Simulation summary

At the DFT-LDA level, Sb_S (next to 4 Zn) in Mg3Zn4S2Se5 (space group R3m) (1 out of 6) (remark: doubtful: it includes the strain energy of another functional's geometry) shows an energy of substitution of 3.1 eV.
At the rVV10 level, Al_Si (site 4 of 5) in GeSi5C6 (space group Cm) (with 4% aluminum) shows a DOS within ~0.4 eV of E_F of 0.077 states/eV per atom.
At the r2SCAN meta-GGA level, Se_Te in Be2CuGaTe4 (space group I-42m) (1 out of 16) shows an a-axis length of 5.821 Å, a lattice parameter c of 11.62 Å, a ⟨d⟩ from the doped site to its 4 NNs of 2.385 Å and an atomic volume change ΔΩ/Ω_0 of -1.394 %.
At the HSE06 hybrid DFT level, a (010) film of Y2NiGe (about 8 Å thick (on the ordered crystal's own axes), with Fe for the outermost Ni) shows a magnetic moment per atom of 0.2 μB/atom.